{"formula": "La1 Sb3 Se2 Te7", "sg": "#20", "xc": "HSEsol", "formation enthalpy [eV per atom]": -0.40}